First-principles data

* SnSe₂(0001) (P3̄m1) with a MgPSe₃(0001) (R3̄) overlayer: r2SCAN+rVV10 work of separation (WoS) 0.26 J m-2, minimum distance across the interface d_min 3.84 Å, interface dipole (ID) -0.07 eV
* Al₅C₃N(0001) (P6₃/mmc) with a GeS(100) (Pnma) overlayer: r2SCAN+rVV10 work of separation (WoS) 0.50 J m-2, minimum distance across the interface d_min 2.80 Å, interface dipole (ID) 0.12 eV
* In(101) on B-ended Mo2B(001) (CuAl2 structure): r2SCAN+rVV10 interfacial cleavage energy 1.96 J m-2, W_ad (capped at 2γ_metal) 1.03 J m-2, contact angle 0 °, interface distance d_int 1.89 Å
* Nd₂O₂S(0001) (P3̄m1) with a Bi₂TeO₆(110) (Cmce) overlayer: r2SCAN+rVV10 work of separation (WoS) 1.26 J m-2, minimum distance across the interface d_min 1.96 Å, interface dipole (ID) 0.58 eV
* P-62m SrAs(10-10) on R-3m B6P(10-11): r2SCAN+rVV10 work of separation (WoS) 2.20 J m-2, minimum distance across the interface d_min 2.17 Å, interface dipole (ID) -2.57 eV
* R-3m GeSb2Te4(0001) on R-3m CdCN2(01-12): r2SCAN+rVV10 work of separation (WoS) 0.39 J m-2, minimum distance across the interface d_min 3.18 Å, interface dipole (ID) -0.25 eV
* Os(0001)/HfO₂(001) (tetragonal zirconia type) stack: r2SCAN+rVV10 (remark: this method failed a lab check: a work of adhesion's change between two substrates) interfacial cleavage energy 1.48 J m-2, W_ad (capped at 2γ_metal) 1.48 J m-2, contact angle 126 °
* InN(101̄0) (P6₃mc) with a CoAsS(010) (Pca2₁) overlayer: r2SCAN+rVV10 work of separation (WoS) 1.42 J m-2, minimum distance across the interface d_min 1.71 Å, interface dipole (ID) 0.69 eV
* ZrO₂(100) (P4₂/nmc) with a Sr₂SnS₄(100) (Ama2) overlayer: r2SCAN+rVV10 work of separation (WoS) 0.88 J m-2, minimum distance across the interface d_min 2.43 Å, interface dipole (ID) -0.46 eV
* Ag₂SeO₄(011) (Fddd) with a FeSe₂(010) (Pnnm) overlayer: r2SCAN+rVV10 work of separation (WoS) 0.84 J m-2, minimum distance across the interface d_min 2.11 Å, interface dipole (ID) -0.47 eV
* W(110)/thortveitite-type Y₂Si₂O₇(111) stack: r2SCAN+rVV10 (remark: the interface didn't stay intact; this method failed a lab check: a work of adhesion's change between two substrates) interfacial cleavage energy 1.42 J m-2, W_ad (capped at 2γ_metal) 1.42 J m-2, contact angle 130 °
* KPrO₂(101̄4) (R3̄m) with a GeAsSe(001) (Pnna) overlayer: r2SCAN+rVV10 work of separation (WoS) 0.36 J m-2, minimum distance across the interface d_min 3.26 Å, interface dipole (ID) 0.72 eV